Computed values

compound & space group & case & method & remark & result \\
\hline
4H-carborundum & - & C-on-Si antisite defect neighboring a Ti dopant on a Si site, 4H polytype, charge 0, C1 symmetry, local vibrational mode: the 3rd highest of 5 found about its light atoms, in a phonon gap & PBEsol at r2SCAN's lattice & its lab check passed, but had no case like this; the defect has a further local mode, which wasn't calculated & harmonic wavenumber 707 cm-1 \\
α-cristobalite SiO2(101) with 4.9 NH2 per nm² & - & band of the wag of NH2 bonded to Hf and Si (one mode per cell) at the reacting site after the step N-H* + Hf(NEtMe)4 → N-Hf(NEtMe)3* + HNEtMe, 1.6 nm² cell & PBEsol & such values missed their lab check in r2SCAN+rVV10; one of several forms of this termination; the product may have lower forms & harmonic wavenumber 870 cm-1 \\
diamond cubic elemental silicon & Fd-3m & substitutional N atom neighboring the O interstitial, charge 0, C1 symmetry, local vibrational mode: the 2nd highest of 4 & PBEsol at r2SCAN's lattice & - & harmonic wavenumber (64-site cell, one k-point) 734 cm-1 \\
β-Si3N4(0001) surface terminated with 6.0 NH2 and 6.0 NH per nm² & - & band of the antisymmetric C-H stretch of CH3 bonded to C (4 modes per cell) at the reacting site after the step N-H* + Hf(MeCp)2Me(OMe) → N-Hf(MeCp)2(OMe)* + CH4, 1.5 nm² per periodic cell & PBEsol & such values missed their lab check in r2SCAN+rVV10; the product may have lower forms & harmonic wavenumber (intensity-weighted mean) 3020 cm-1 \\
hafnium(IV) silicate & I4_1/amd & H interstitial neighboring the H interstitial, charge -2, C2 symmetry, local vibrational mode: the 2nd highest of 4, shared by the defect's H and H & PBEsol at r2SCAN's lattice & - & harmonic wavenumber 1985 cm-1 \\
hydroxylated (-111) surface of monoclinic HfO2 with 2.3 terminal OH/nm² and 2.3 bridging OH/nm² & - & band of the bend of OH bonded to two Hf (mixed with the Hf-O stretch of OH bonded to two Hf; the 4th highest in wavenumber of 5 such; one mode per cell) at the reacting site after the step O-HfCl3* + H2O → O-HfCl2(OH)* + HCl (earlier: HfCl4 binds at O-H and loses Cl as HCl), 1.3 nm² per periodic cell & rev-vdW-DF2 & such values missed their lab check in r2SCAN+rVV10; the product may have lower forms & harmonic wavenumber 593 cm-1 \\
wurtzite gallium mononitride & - & F interstitial, charge -1, C3v symmetry, local vibrational mode: the 3rd highest of 4 found about its light atoms, 2-fold degenerate, in a phonon gap & PBEsol at r2SCAN's lattice & its lab check passed, but had no case like this; further local modes may be missing & harmonic wavenumber 394 cm-1 \\
α-Al2O3(0001) (hydroxylated, bridging OH: 15.3 nm⁻²) & - & band of the antisymmetric C-H stretch of CH3 bonded to N (the higher in wavenumber of 2 such; 2 modes per cell) at the reacting site after the step O-H* + SiMe2(NMe2)2 → O-SiMe2(NMe2)* + HNMe2, 1.4 nm² per periodic cell & r2SCAN+rVV10 & such values missed their lab check in r2SCAN+rVV10; the product may have lower forms & harmonic wavenumber (intensity-weighted mean) 3111 cm-1; anharmonic wavenumber (Morse estimate) 2977 cm-1; harmonic wavenumber with D in place of H 2301 cm-1 \\